DFT results

diffusion of the Si vacancy along the coincidence interface of Si-terminated CoSi2(111) with Ru(0001) (matched at 7:13 surface cells, rotated by 5.2°, Ru strained by 2% and 2%) was studied in RPBE (remark: the same calculation in r2SCAN missed its lab check; an idealized interface), where its energy of the defect at the boundary minus that of the same defect in bulk CoSi2 equals -0.45 eV.
the gas-phase dissociative ionization e⁻ + AsH2(NHtBu) → AsH2 + NHtBu⁺ (rearranged) + 2 e⁻ was studied in r2SCAN-D4//ωB97X-D3(BJ) (remark: not checked against measurements), where its thermochemical threshold at 0 K equals 7.32 eV.
Within transition-state theory on rev-vdW-DF2//r2SCAN+rVV10, the reaction O-H* + HfCp2Me2 → O-Hf(C5H5)2Me* + CH4 (HfCp2Me2 = bis(cyclopentadienyl)dimethylhafnium) at a full inhibitor layer of (dimethylamino)trimethylsilane (bound by SiMe3(NMe2) + H* → SiC3H9* + C2H7N; 2.5 per nm²) on amorphous HfO2 film surface with an areal OH density of 6.7/nm² (1.19 nm² cell, gas at 10 Pa) (remark: not checked against measurements; one patch of a glass that a learned potential made; with estimated vibrations) is found to have a log10(net TOF / s⁻¹) at 150 °C, without competing reactions of -21.3, a log10(net TOF / s⁻¹) at 250 °C, without competing reactions of -17.8 and a log10(net TOF / s⁻¹) at 350 °C, without competing reactions of -15.3.
wurtzite ZnO doped with 25% Cd on the cation sites (stress-free, one quasi-random Zn36Cd12O48 cell, single domain) was studied in DFT (LDA) (remark: not checked against measurements; the gap is narrow, which makes responses unsure), where its elastic stiffness coefficient c11 (Voigt notation) equals 196 GPa, its elastic stiffness coefficient c12 (Voigt notation) equals 131 GPa, its elastic stiffness coefficient c13 (Voigt notation) equals 118 GPa, its elastic stiffness coefficient c33 (Voigt notation) equals 200 GPa and its elastic stiffness coefficient c44 (Voigt notation) equals 31 GPa.